DFT results

[DFT (r2SCAN)] WNiO4 (space group Cmmm, no. 65), spins ferromagnetic: net magnetic moment μ = 0.31 μB/atom
[DFT (LDA)] Sn2VSe6 (space group P-3m1, no. 164): net magnetic moment μ = 0.13 μB/atom
[DFT (r2SCAN)] TiP (space group P6_3/mmc, no. 194): net magnetic moment μ = 0.20 μB/atom
[PBE+U] Tl15Gd2Ge2 (space group R-3m, no. 166): net magnetic moment μ = 0.00 μB/atom
[DFT (PBE)] Fe2AsI, two-dimensional structure: net magnetic moment μ = 1.33 μB/atom
[DFT (PBE)] NiCoFe6 (space group P4/mmm, no. 123), on the lattice of Fe6PtNi: net magnetic moment μ = 2.30 μB/atom
[r2SCAN+rVV10] Al2FeLa3O9 (space group Cmmm, no. 65): net magnetic moment μ = 0.12 μB/atom
[DFT (LDA)] V2S2SeTe, two-dimensional structure: net magnetic moment μ = 0.23 μB/atom
[DFT (PBE)] CsCl-type AlFe: net magnetic moment μ = 0.35 μB/atom
[DFT (PBEsol)] Ta7Fe6 (space group R-3m), +1.6% biaxial strain in the (0001) plane: net magnetic moment μ = 0.44 μB/atom
[HSEsol] VSe2, two-dimensional structure (remark: doubtful): net magnetic moment μ = 0.36 μB/atom
[rVV10] NbMo2ReS8 (space group P-6m2): net magnetic moment μ = 0.00 μB/atom
[PBEsol+U+D3(BJ)] Bi2RuVO6 (space group P4/mmm), at 8 GPa (remark: doubtful): net magnetic moment μ = 0.07 μB/atom
[DFT (PBEsol)] FeTiLa2O6 (space group P4/mmm, no. 123): net magnetic moment μ = 0.15 μB/atom
[DFT (PBE)] Mn2OSe (space group C2, no. 5), on the lattice of Cu2OSe: net magnetic moment μ = 1.59 μB/atom
[DFT (PBE)] Cu2CoSnS4 (space group I-42m): net magnetic moment μ = 0.36 μB/atom
[PBE+U] K3LiFe2F9 (space group P4/mmm): net magnetic moment μ = 0.00 μB/atom
[PBE+U] Fe2Cs6O5 (space group C2/m, no. 12): net magnetic moment μ = 0.00 μB/atom
[DFT (r2SCAN)] CrLuO3 (space group Pnma, no. 62), at 6 GPa (remark: not the ground state): net magnetic moment μ = 0.60 μB/atom
[DFT (r2SCAN)] NbAlCr2Se6 (space group R3, no. 146), -0.75% biaxial strain in the (0001) plane: net magnetic moment μ = 0.40 μB/atom
[DFT (r2SCAN)] Ni2K4O5 (space group P2_1/c, no. 14): net magnetic moment μ = 0.00 μB/atom
[DFT (LDA)] CuCo (space group R-3m, no. 166): net magnetic moment μ = 0.82 μB/atom
[DFT (r2SCAN)] SnHgEu4S6 (space group P-3m1, no. 164): net magnetic moment μ = 2.33 μB/atom
[DFT (PBEsol)] PtFe (space group Pm-3m, no. 221) (remark: not the ground state): net magnetic moment μ = 1.71 μB/atom; vs experimental value: PtFe (L1_0, P4/mmm): saturation moment per atom = 1.7 μB (approximate value, magnetometry)